Calculated properties

According to r2SCAN+rVV10, Be$_8$Hf$_9$Te$_8$ [Pmm2] has a mass per unit volume of 8.86 g cm⁻³, an atomisation energy per atom of 5.03 eV per atom and a DOS at the Fermi level of 0.242 per eV per atom.

According to r2SCAN, Cu$_2$MgGeO$_4$ [P2/c] has a mass per unit volume of 5.49 g cm⁻³, an energy relative to competing phases of 11 meV atom⁻¹ and an atomisation energy per atom of 4.74 eV per atom.

According to r2SCAN+rVV10, GeSi$_{11}$C$_{12}$ [Pm] has a mass per unit volume of 3.49 g cm⁻³, an energy relative to competing phases of 36 meV atom⁻¹ and an atomisation energy per atom of 6.49 eV per atom.

According to r2SCAN, HfNi$_7$ [Fm$\bar{3}$m] has a mass per unit volume of 10.52 g cm⁻³, an energy relative to competing phases of 127 meV atom⁻¹, an atomisation energy per atom of 4.99 eV per atom and a DOS at the Fermi level of 0.93 per eV per atom.

At the r2SCAN+rVV10 level, Ge4TeSe3 [Pmn21] shows a mass per unit volume of 5.62 g cm⁻³, an energy relative to competing phases of 70 meV atom⁻¹ and an atomisation energy per atom of 3.48 eV per atom.

According to r2SCAN, Hf$_3$AsN$_3$ [C2/m] has a mass per unit volume of 9.84 g cm⁻³, an energy relative to competing phases of -32 meV atom⁻¹ and an atomisation energy per atom of 6.89 eV per atom.

At the HSEsol level, Cd11Zn4AlPTe15 [Cm] shows a mass per unit volume of 5.72 g cm⁻³ and an energy relative to competing phases of 44 meV atom⁻¹.

At the r2SCAN+U level, Li$_{15}$CuNi$_4$(PO$_4$)$_8$ [P1] shows a mass per unit volume of 2.96 g cm⁻³ and an energy relative to competing phases of 43 meV atom⁻¹.

At the r2SCAN level, KLa$_4$In$_2$N$_3$ [P2$_1$/m] shows a mass per unit volume of 5.76 g cm⁻³, an atomisation energy per atom of 4.59 eV per atom and a DOS at the Fermi level of 0.297 per eV per atom.

According to r2SCAN, Li2SnH6 [P42/mnm] has a mass per unit volume of 2.59 g cm⁻³ and an atomisation energy per atom of 2.27 eV per atom.

At the r2SCAN+rVV10 level, GeOsS [Pmn2$_1$] shows a mass per unit volume of 10.26 g cm⁻³, an energy relative to competing phases of -28 meV atom⁻¹ and an atomisation energy per atom of 5.57 eV per atom.

At the r2SCAN+D4 level, As2Se3 [C2/m] shows a mass per unit volume of 5.27 g cm⁻³ and an energy relative to competing phases of 19 meV atom⁻¹. Measurements on As2Se3 (amorphous, glass) find a density of 4.69 g/cm³.

According to r2SCAN, Cs$_3$VO$_3$(O$_2$) [P2$_1$2$_1$2$_1$] has a mass per unit volume of 4.31 g cm⁻³, an energy relative to competing phases of 73 meV atom⁻¹ and an atomisation energy per atom of 4.35 eV per atom.

According to r2SCAN, Ni$_4$VW$_3$O$_{16}$ [P2] has a mass per unit volume of 7.39 g cm⁻³, an energy relative to competing phases of 30 meV atom⁻¹, an atomisation energy per atom of 5.80 eV per atom and a DOS at the Fermi level of 0.25 per eV per atom.

According to r2SCAN+rVV10, zinc antimony nitride [Imm2] has a mass per unit volume of 6.36 g cm⁻³ and an atomisation energy per atom of 3.42 eV per atom.

At the r2SCAN level, Pt$_6$InGa$_5$ [P$\bar{6}$2m] shows a mass per unit volume of 13.03 g cm⁻³, an energy relative to competing phases of 12 meV atom⁻¹, an atomisation energy per atom of 4.91 eV per atom and a DOS at the Fermi level of 0.23 per eV per atom.